Computed values

* Ta3TiC4 (space group Pmmm, #47), uniaxially strained by +3% along [010], zero transverse strain: DFT-PBE total energy per atom referenced to zero strain 19.29 meV per atom, uniaxial stress (tension positive) 17.98 GPa